Calculated properties

GaLiK2F6 (space group Fm-3m), Li on the K site (LiK); r2SCAN with HSE06 band edges; spectral width of the emission at T = 300 K (e⁻ capture, initial q = +1) 1.12 eV
WCoLa3O6S3 (space group P63/m), S-site vacancy (VS); r2SCAN with HSE06 band edges (remark: further charges may be stable); emission FWHM at 300 K for hole capture in charge state 0 0.29 eV
Hf3Y4O12 (space group P-1), N substituting for O (NO), site 2i at 0.48 0.12 0.41; r2SCAN with HSE06 band edges; spectral width of the emission at T = 300 K (e⁻ capture, initial q = 0) 0.68 eV
monoclinic ZrO2 (space group P21/c), Bi substituting for Zr (BiZr); r2SCAN with HSE06 band edges (remark: further charges may be stable); spectral width of the emission at T = 300 K (e⁻ capture, initial q = +1) 0.67 eV
β-Ga2O3, Cd substituting for Ga (CdGa), site 4i at 0.34 0 0.19; DD-RSH-CAM; spectral width of the emission at T = 300 K (e⁻ capture, initial q = 0) 0.72 eV
BaGeTeO6 (space group P312), Sb substituting for Te (SbTe); r2SCAN with HSE06 band edges (remark: further charges may be stable); spectral width of the emission at T = 300 K (e⁻ capture, initial q = 0) 0.82 eV
orthorhombic BaF2 (space group Pnma), Na substituting for Ba (NaBa); r2SCAN with HSE06 band edges (remark: further charges may be stable); spectral width of the emission at T = 300 K (e⁻ capture, initial q = 0) 1.00 eV
LiSbF6 (space group R-3), F-site vacancy (VF); r2SCAN with HSE06 band edges; emission FWHM at 300 K for hole capture in charge state 0 0.88 eV
2H-WSe2 (space group P63/mmc), B substituting for Se (BSe); HSE06; spectral width of the emission at T = 300 K (e⁻ capture, initial q = 0) 0.18 eV
Al2C3N6 (space group R-3c), Mg substituting for Al (MgAl); r2SCAN with HSE06 band edges (remark: further charges may be stable); spectral width of the emission at T = 300 K (e⁻ capture, initial q = 0) 0.56 eV
brannerite-type V2ZnO6 (space group C2/m), Si substituting for vanadium (Si_V); HSE06 (remark: further charges may be stable); spectral width of the emission at T = 300 K (e⁻ capture, initial q = 0) 0.73 eV
V2Mg2O7 (space group P-1), N substituting for O (N_O), site 2i at 0.29 0.58 0.04; r2SCAN with HSE06 band edges (remark: further charges may be stable); spectral width of the emission at T = 300 K (e⁻ capture, initial q = 0) 0.71 eV
B-type Dy2O3, Ca substituting for Dy (CaDy), site 4i at 0.47 0 0.19; r2SCAN with HSE06 band edges; spectral width of the emission at T = 300 K (e⁻ capture, initial q = 0) 0.59 eV
ordered Mg0.25Zn0.75S (space group I-42m), Zn-site vacancy (VZn), site 4d at 0 0.5 0.25; r2SCAN with HSE06 band edges; spectral width of the emission at T = 300 K (e⁻ capture, initial q = -1) 0.40 eV
krieselite (Al2GeO4F2), F on the O site (FO), site 4c at 0.03 0.25 0.28; r2SCAN with HSE06 band edges; emission FWHM at 300 K for hole capture in charge state 0 0.96 eV
BaNbSbO6 (space group P-31c), Si on Sb's site; r2SCAN with HSE06 band edges (remark: further charges may be stable); spectral width of the emission at T = 300 K (e⁻ capture, initial q = 0) 0.88 eV
SrCa2Se3 (space group P-3m1), interstitial Se; r2SCAN+rVV10 with HSE06 band edges; spectral width of the emission at T = 300 K (e⁻ capture, initial q = +1) 0.38 eV
SnGeO4 (space group Cmmm), Ge on Sn's site; r2SCAN with HSE06 band edges; spectral width of the emission at T = 300 K (e⁻ capture, initial q = +1) 0.68 eV
Hf2N2S (space group Immm), Hf vacancy; r2SCAN with HSE06 band edges; spectral width of the emission at T = 300 K (e⁻ capture, initial q = +2) 0.51 eV
AlF3 (space group Cmcm), F self-interstitial (F_i); r2SCAN with HSE06 band edges; emission FWHM at 300 K for hole capture in charge state -1 0.73 eV
Cu2Al2SeS3 (space group C2), Nd on Cu's site; r2SCAN with HSE06 band edges; emission FWHM at 300 K for hole capture in charge state +1 0.43 eV
zircon-type ScVO4 (space group I41/amd), interstitial Sc; r2SCAN with HSE06 band edges (remark: further charges may be stable); emission FWHM at 300 K for hole capture in charge state +2 0.53 eV
α-quartz SiO2 (space group P3221), interstitial H atom (H_i); r2SCAN with HSE06 band edges; emission FWHM at 300 K for hole capture in charge state -1 1.08 eV
La2O2Te (space group I4/mmm), N substituting for Te (NTe); r2SCAN with HSE06 band edges; emission FWHM at 300 K for hole capture in charge state -1 0.50 eV